First-principles data

We ran r²SCAN-D4//PBE0-D3(BJ) on the gas-phase reaction Sn(dmamp)2 + H2O → Sn(OH)(dmamp) + Hdmamp (dmamp: 1-dimethylamino-2-methyl-2-propoxo) (remark: not checked against measurements) and found that its 298 K reaction enthalpy is 33.0 kJ/mol.
When a 3C-SiC crystal (F-43m) with 1.8×10²¹ boron atoms per cubic centimeter incorporated on 3.7% of its silicon sites (periodic array of neutral dopants, at the undoped r2SCAN lattice, no spin-orbit coupling) is calculated with LAK on r²SCAN geometries (remark: not checked against measurements), the ΔEV on doping (host-core aligned) is 0.185 eV, the unfolded spectral weight of the valence band maximum is 94 %, the VBM weight on B is 2.1 %, the CBM shift upon doping, with host-core alignment is 0.151 eV, the retained spectral weight at the conduction band minimum (CBM) is 99 % and the atom-projected weight of B at the conduction band edge EC is 0.7 %.
When RP-structured Sr2SnO4 (stress-free, space group P42/ncm, the ideal Ruddlesden-Popper cell's axes a ≤ b, single domain at 0 K and fixed strain) is calculated with GGA-PBEsol, the a-axis static dielectric constant is 16.5, the εb(0) is 16.5 and the c-axis static dielectric constant is 11.7.
When the breaking of the silicon-silicon bond in Si(OH)3-SiH3 (a molecular model of silicon) by HF under aqueous conditions (no further explicit waters, etchant at 1 mol/L, an alternative to the lowest path found, dissociative path) is calculated with ωB97M-V/C-PCM//B3LYP-D4 (remark: this method missed its lab check), the ΔG‡ at 25 °C (maximum rise in G from the reactants or any prior minimum) is 178.4 kJ/mol.
We ran PBEsol on r²SCAN+rVV10 geometries on a polar o-phase (Pca21) HfO2 (001) film with 6 layers of metal ions and vacuum on both sides (polar axis c, 1×2 cell, with 2 × (OH⁻ added on the positive face and H⁺ added on the negative face), doped with 2 La for Hf and 1 O vacancy per 52 Å² cell, dopants in the outermost cation layer at the polarization's positive face) (remark: not checked against measurements) and found that its dopant solution energy (source: hexagonal La2O3, sink: monoclinic HfO2) is -0.759 eV per La.
We ran r²SCAN-D4//ωB97X-D3(BJ) on the gas-phase dissociation Ru(dmpd)2 → Ru(dmpd) + dmpd (dmpd: 2,4-dimethylpentadienyl) (remark: not checked against measurements) and found that its bond dissociation energy (BDE) at 0 K is 4.57 eV.
We ran PBEsol + spin-orbit coupling + Landauer transport on the Σ11 (113)[1-10] symmetric tilt grain boundary in rock-salt TaC (remark: the same calculation in r2SCAN missed its lab check on pure metals' clean boundaries) and found that its area-normalized resistance is 0.922 fΩ m², its mean electron reflectance is 49.5 % and its areal Landauer conductance is 0.5366 ×10¹⁵ S/m².
When 2H-MoSe2 (space group P63/mmc) with Nb replacing 4.17% of the Mo atoms (6.7×10²⁰ cm⁻³) (bulk layered crystal, periodic array of neutral dopants, at the undoped r2SCAN+rVV10 lattice) is calculated with r²SCAN on r²SCAN+rVV10 geometries (remark: not checked against measurements), the change in the hole Fermi energy due to spin-orbit coupling (measured down from the valence band edge, rigid-band undoped host, same hole count) is 0.000 eV.
When a PKA on the Si sublattice of Si in No. 227 (bonded to 4 Si, 144-atom cell at 0 K, kicked along [0.29 0 -1], 44° from pointing at a bonded neighbour, on a line that passes 1.4 Å from the Si atom 4.3 Å ahead) is calculated with r²SCAN molecular dynamics (remark: not checked against measurements; may depend on the cell's size, as an interstitial ended nearer an image of its vacancy; may be too low, as the damage wasn't relaxed), the threshold displacement energy for any permanent damage is 23.7 eV and the displacement threshold energy Ed for creating a Frenkel pair of any atom is 23.7 eV.
We ran B2GP-PLYP-D3(BJ)//ωB97X-D3(BJ) on gaseous GaCl3(CO) (name: carbonyltrichlorogallium) (remark: not checked against measurements) and found that its vertical ionization energy is 11.36 eV, its adiabatic ionization potential is 10.77 eV, its vertical EA is 0.05 eV, its EA (adiabatic) is 1.83 eV and its VDE (anion) is 2.98 eV.
When a C atom (bonded to 2 H, O and C; one of 4 alike) of intact adsorbed Hf(OEt)4 on hydroxylated α-Al2O3(0001) termination with 15.3 μ-OH/nm² (coverage 0.73 per nm²) is calculated with HSE06 ΔSCF on r²SCAN+rVV10 geometries (remark: its lab check passed, but had no case like this), the C 1s core-electron binding energy (CEBE) from the adsorbate-free substrate's vacuum level on a scale anchored to one measured line is 290.96 eV.
We ran transition-state theory on HSE06-D3(BJ)//r²SCAN+rVV10 on the reaction HfCl4 → HfCl3* + Cl* (dissociative adsorption) on bare rutile TiO2(110) (1.15 nm² cell) (remark: r2SCAN+rVV10 missed its lab check on barriers; sensitive to the slab's thickness) and found that its base-10 logarithm of the rate constant (s⁻¹) at 100 °C, with the adsorbed state as the initial state is 9.0, its base-10 logarithm of the rate constant (s⁻¹) at 200 °C, with the adsorbed state as the initial state is 10.0, its base-10 logarithm of the rate constant (s⁻¹) at 300 °C, with the adsorbed state as the initial state is 10.7 and its base-10 logarithm of the rate constant (s⁻¹) at 400 °C, with the adsorbed state as the initial state is 11.1.
We ran rev-vdW-DF2 on the surface reaction AlH(CH2CHCH2)_ads → Al(CH2CHCH2)_ads + H_ads on IrAl(110), Al/Ir termination (remark: this method missed its lab check) and found that its transition-state energy relative to the adsorbed reactant is 0.16 eV.
When Ru_i in baddeleyite-type HfO2 (charge +3, spin 1/2, about Ci symmetry, nucleus: Hf with 7 O at 2.03 to 2.22 Å, 3.0 Å from the atom with the most spin, mean of 2 alike) is calculated with HSE06 hybrid DFT, the Voronoi spin population of the atom is 0.000 electrons and the d-projected spin magnetization within the atom's PAW sphere is -0.001 electrons.
When a polar Pca2_1 HfO2(001) slab between two IrAl(110) electrodes held at the same potential (8 cation planes thick, CsCl-type IrAl strained to fit the film, abrupt single-domain model, polarization counted from cubic fluorite) is calculated with RPBE on r²SCAN+rVV10 geometries (remark: the same calculation in r2SCAN+rVV10 missed its lab check; sensitive to the k-mesh; includes any change in the interface's bonding), the Φn(P away from electrode) − Φn(P toward electrode) is -0.01 eV.
When Ag-substituted Al3Ta(110) (Al-terminated, one Al → Ag, site depth 1.1 Å) is calculated with r²SCAN+rVV10 on rescaled rev-vdW-DF2 geometries (remark: the same calculation in rev-vdW-DF2 missed its lab check on pure metals), the E_f(Ag_Al) with respect to solid Ag and Al is 1.24 eV and the E_segr from a like site at 4.0 Å depth to this site (negative if exothermic) is -0.27 eV.